formula  symmetry  system  functional  remark  defect formation energy [eV]
intermetallic ThRh3  Pm-3m  neutral Th(Rh), Th-rich environment, 32 atoms per supercell  LDA+SOC  doubtful: it includes the strain energy of another functional's geometry  -1.05